Computed values

Formula, System, Theory, Remark, Emission width at 0 K (electron capture at charge +3) [eV]
monoclinic HfO2, "sulfur-for-oxygen substitution (SO), on the O site with 3 Hf neighbours at a mean 2.08 Å, net spin 1 μB at charge +3 and 0 μB at charge +2", DD-r2SCAN, it has rearranged away from the named sites; one charge is never the lowest (negative U); such values missed their lab check, 0.44